We ran evGW@r2SCAN on In3GaPAs3 in #8 (biaxially strained by -2% in the (001) plane) and found that its calculated band gap is 0.7 eV.